Calculated properties

[DFT (LDA)] C2H6Hg2O6S2 (C2/c, no. 15), at 3 GPa (remark: doubtful): harmonic mean of the directional hole effective masses = 1.145 m₀